* IrKS2 (space group R-3m, no. 166): evGW@r2SCAN calculated smallest direct gap 2.503 eV
* C18H18Br2N2O2 (space group P-1, no. 2), under 1 GPa: rVV10 (remark: doubtful) mean electron mass 3.21 m_e